Simulation summary

We ran r2SCAN+rVV10 on a cubic Nb(110)/trigonal SrZn2As2(10-11) stack, fit 3 (remark: this method failed a lab check: work of separation) and found that its work of separation is 1.75 J/m².
We ran r2SCAN+rVV10 on a cubic MgSe(100)/cubic PbTiO3(100) stack and found that its work of separation is 0.945 J/m², its shortest distance across is 2.24 Å and its interface dipole is 0.585 eV.
When a cubic AlP(110)/orthorhombic ScAlN2(110) [wurtzite (10-10)] stack is calculated with r2SCAN+rVV10, the work of separation is 1.55 J/m², the shortest distance across is 1.89 Å and the interface dipole is 2.44 eV.
We ran r2SCAN+rVV10 on an orthorhombic ScAlO3(001)/trigonal Hf2N2S(01-11) stack and found that its work of separation is 1.23 J/m², its shortest distance across is 2.07 Å and its interface dipole is -0.393 eV.
We ran r2SCAN+rVV10 on a cubic KCl(100)/orthorhombic Sc2S3(001) stack and found that its work of separation is 0.467 J/m², its shortest distance across is 2.59 Å and its interface dipole is -1.19 eV.
When a cubic InAs(110)/rhombohedral KErTe2(10-14) stack is calculated with r2SCAN+rVV10, the work of separation is 0.578 J/m², the shortest distance across is 2.91 Å and the interface dipole is 0.662 eV.
When Fd-3m Si(110) on P2/c GdTaO4(010), fit 2 is calculated with r2SCAN+rVV10, the work of separation is 0.903 J/m², the shortest distance across is 1.75 Å and the interface dipole is 0.931 eV.
When Cr(110) deposited on Ti-terminated Ti2SC(0001) (211 MAX structure) is calculated with r2SCAN+rVV10, the work of separation is 4.55 J/m², the work of adhesion (at most twice the metal's surface energy) is 4.55 J/m², the contact angle is 63.2 degrees and the spacing is 2.42 Å.
We ran r2SCAN+rVV10 on a monoclinic CuAl(11-2)/hexagonal Sc2O2S(0001) stack (remark: this method failed a lab check: work of separation) and found that its work of separation is 0.981 J/m².
When a cubic Sc3InN(110)/monoclinic LaTaO4(100) stack is calculated with r2SCAN+rVV10 (remark: this method failed a lab check: work of separation), the work of separation is 1.58 J/m².
When Pnma Tl2BeF4(001) on Fd-3m Si(100) is calculated with r2SCAN+rVV10, the work of separation is 0.823 J/m², the shortest distance across is 1.71 Å and the interface dipole is -1.32 eV.
We ran r2SCAN+rVV10 on a rhombohedral RbHoS2(0001)/cubic Ge(100) stack, fit 2 and found that its work of separation is 0.401 J/m², its shortest distance across is 3.56 Å and its interface dipole is -3.31 eV.
We ran r2SCAN+rVV10 on an orthorhombic CrB(010)/cubic AlSb(100) stack (remark: this method failed a lab check: work of separation) and found that its work of separation is 2.97 J/m².
We ran r2SCAN+rVV10 on P-6m2 WN(10-10) on P63/mmc CuAlO2(10-10), fit 2 (remark: this method failed a lab check: work of separation) and found that its work of separation is 0.998 J/m².
When a trigonal ZrSe2(0001)/cubic Tl2PtCl6(111) stack is calculated with r2SCAN+rVV10, the work of separation is 0.272 J/m², the shortest distance across is 3.35 Å and the interface dipole is -0.173 eV.
We ran r2SCAN+rVV10 on a hexagonal AlN(10-10)/tetragonal SnO2(100) stack and found that its work of separation is 2.79 J/m², its shortest distance across is 1.82 Å and its interface dipole is -1.98 eV.